| Crystal | System | Theory | Remark | Result |
|---|---|---|---|---|
| anatase TiO$_2$(001) hydroxylated to 4.7 terminal OH groups/nm² | N atom (bonded to H and 2 C, and to Ti of the surface) of intact adsorbed HNMe2, adsorption density 0.78 nm⁻² | HSE06 ΔSCF on r2SCAN+rVV10 geometries | not checked against measurements; the real surface's full reconstruction is left out; at best metastable, as a reacted form is lower | N 1s BE shift relative to N bonded to H and 2 C in gaseous HNMe2 0.71 eV |
| bare a-InGaZnO$_4$ | N atom (bonded to 2 C and Hf, and to Zn of the surface) of intact adsorbed HfCp(NMe2)3, adsorption density 0.86 nm⁻² | HSE06 ΔSCF on r2SCAN+rVV10 geometries | not checked against measurements; one small patch, and a learned potential made the glass | N 1s core-level shift (CLS) vs. N bonded to 2 C and Hf in gas-phase CpHf(NMe2)3, averaged over 3 such atoms 1.50 eV |
| hydroxylated monoclinic HfO$_2$($\bar{1}$11) slab carrying 2.3 terminal OH groups, 2.3 bridging OH groups and 2.3 H$_2$O molecules per square nanometer of surface | N atom (bonded to 2 C and Hf, and to Hf of the surface) of intact adsorbed Hf(NMe2)4, adsorption density 0.76 nm⁻² | HSE06 ΔSCF on r2SCAN+rVV10 geometries | not checked against measurements; at best metastable, as a reacted form is lower; a bond of the surface opens | N 1s XPS peak shift in binding energy, with N bonded to 2 C and one Hf in vapor-phase Hf(NMe2)4 set to zero 0.04 eV |
| hydroxylated (0001) surface of α-Al$_2$O$_3$ with OH coverages of 5.1 nm⁻² (terminal) and 5.1 nm⁻² (bridging) | N atom (bonded to 2 H and C, and to Al of the surface; donating an H bond to O) of intact adsorbed aniline, adsorption density 0.73 nm⁻² | HSE06 ΔSCF on r2SCAN+rVV10 geometries | not checked against measurements; at best metastable, as a reacted form is lower; a bond of the surface opens | N 1s core-electron binding energy shift ΔCEBE relative to N with 2 H and C as bonded neighbours in aniline vapour 1.41 eV |